Simulation summary

Indium incorporated on the cadmium sublattice (In_{Cd}) (site 1 of 5) in ZnCd5S5Te (space group P3m1) (1 in 20) was studied in r²SCAN+D4, where its substitutional energy equals 1.0 eV.

Cl substituting for O (next to 2 Ti) in Ba3Ti2PbO9 (space group P-3m1) (1 in 18) was studied in hybrid DFT (HSE06) (remark: doubtful: it includes the strain energy of another functional's geometry), where its substitutional energy equals 2.8 eV.